Calculated properties

r2SCAN+rVV10 run on α-cristobalite SiO2(101) with 4.9 single silanols per nm², reaction O-La(C5H5)2* + H2O → O-La(C5H5)(OH)* + CpH (co-reactant's ligand exchange; following O-H* + LaCp3 → O-La(C5H5)2* + CpH; the grafted La is bonded to two O and two OH of the surface), 1.63 nm² cell finished: saddle-point distance R(H···C) of the bond formed in the reaction = 1.31 Å, saddle-point distance R(La···O) of the bond formed in the reaction = 2.32 Å, TS bond length of the scissile O-H bond = 1.35 Å, La-C distance at the transition state (a bond that the reaction breaks, shortest of 5) = 3.22 Å, La-C distance at the transition state (a bond that the reaction breaks, longest of 5) = 4.07 Å, lower bound on the imaginary frequency of the transition state = 832 cm^-1
r2SCAN+rVV10 run on Ge(111), with one H on each top Ge atom, reaction Ge-H* + ZnEt2 → Ge-ZnEt* + C2H6 (ligand exchange on a hydrogen-ended surface), 1.25 nm² cell finished: TS distance between the H and C atoms that become bonded = 1.68 Å, TS distance between the Zn and Ge atoms that become bonded = 2.73 Å, TS bond length of the Ge–H bond that is cleaved = 1.90 Å, TS bond length of the Zn–C bond that is cleaved = 2.10 Å, lower bound on the imaginary frequency of the transition state = 1015 cm^-1